Calculated properties

When a (112)-oriented surface of ZnRu$_{2}$LaP [P4/nmm] is calculated with r2SCAN, the surface energy per unit area is 1.4 J m⁻². We ran r2SCAN on the (0001) surface of La4IrCu2Si3HCl [R3m] and found that its surface energy per unit area is 0.4 J m⁻².